1. ZrSiGe (F222, #22): MACE-MPA-0 (machine-learned potential) enthalpy of formation -0.52 eV/atom
2. Ru-Pt-Pd-Ni compound Ru2PtPd2Ni3 (Pmm2, #25): DFT-PBEsol enthalpy of formation 0.17 eV/atom
3. Hf3ScTi4Si8 (Pm): PET-OMat-S (machine-learned potential) enthalpy of formation -0.77 eV/atom
4. barium gallium zirconium oxide BaGa2ZrO6 (R32, #155): DFT-PBE (remark: doubtful: it includes the strain energy of another functional's geometry) enthalpy of formation -2.23 eV/atom
5. Ti2SiGe (Pmmm, #47): TPSS (remark: doubtful: it includes the strain energy of another functional's geometry) enthalpy of formation -0.55 eV/atom
6. BZO (P63/mmc, #194): DFT-PBE enthalpy of formation -2.96 eV/atom [measured: BaZrO3 (Pm-3m): formation enthalpy -1779.5 kJ/mol (298 K)]
7. aluminum indium nitride Al4InN5 (Immm, #71): PET-OMat-S (machine-learned potential) enthalpy of formation -0.84 eV/atom
8. Ga6PSb5 (Cm, #8): DFT-PBE (remark: doubtful: it includes the strain energy of another functional's geometry) enthalpy of formation -0.17 eV/atom
9. PbGe2SnTe5 (P3m1, #156), P3m1 ordering, 10% unlike pairs: PET-MAD-S 1.6 (machine-learned potential) (remark: doubtful: it includes the strain energy of another functional's geometry) enthalpy of formation -0.16 eV/atom
10. LaIn3 (Pm-3m): DFT (LDA) enthalpy of formation -0.54 eV/atom [measured: formation enthalpy -209 kJ/mol (AuCu3 type, 298 K, calorimetry)]
11. Ta-Nb-Ru compound Ta3Nb2Ru5 (P2/m, #10): PET-OMat-S (machine-learned potential) enthalpy of formation -0.31 eV/atom
12. copper iron selenide (P-42m, #111): DFT-PBEsol (remark: not the ground state) enthalpy of formation -0.11 eV/atom
13. NaCl-type lanthanum monoselenide: PET-MAD-S 1.6 (machine-learned potential) enthalpy of formation -2.26 eV/atom [measured: formation enthalpy -405 kJ/mol (cubic, 298 K)]
14. Ni4Sn3Si (Pm): MACE-MPA-0 (machine-learned potential) enthalpy of formation -0.23 eV/atom
15. TiHf2SiO8 (Pm, #6): DFT-PBEsol enthalpy of formation -3.21 eV/atom
16. Ag2HgGeS4 (I-4, #82): PET-MAD-S 1.6 (machine-learned potential) enthalpy of formation -0.32 eV/atom